1. orthorhombic Re$_{2}$MoO$_{9}$ in Cmmm, No. 65: PBEsol (remark: doubtful) heat of formation -1.76 eV per atom
2. orthorhombic TiTa$_{2}$Si$_{6}$ in C222, No. 21: SCAN (remark: doubtful: it includes the strain energy of another functional's geometry) heat of formation -0.46 eV per atom